Calculated properties

| compound | space group | functional | remark | highest-frequency Γ mode without LO–TO splitting [cm⁻¹] |
|---|---|---|---|---|
| C$_6$H$_8$BKN$_4$ | Cmc2$_1$, orthorhombic | r²SCAN+rVV10 | without LO-TO splitting | 3243 |
| (O2)BiF6 | P-1 | r²SCAN+rVV10 | without LO-TO splitting | 1820 |
| Hf$_2$Na$_4$Ge$_3$O$_{12}$ | R$\bar{3}$c, rhombohedral | r2SCAN meta-GGA | without LO-TO splitting | 938 |
| C$_5$H$_{12}$CdCl$_3$N | Cc, monoclinic | r²SCAN+rVV10 | without LO-TO splitting | 3352 |
| CuPbAsO$_4$ | P$\bar{1}$, triclinic | r2SCAN meta-GGA | without LO-TO splitting | 821 |
| Sn$_3$CaSe$_4$ | Cmmm, orthorhombic | r²SCAN+rVV10 | has imaginary modes; without LO-TO splitting | 195 |
| half-Heusler PdMgSb | - | r2SCAN meta-GGA | without LO-TO splitting | 220 |
| ErS2 | P21/c | r2SCAN meta-GGA | without LO-TO splitting | 400 |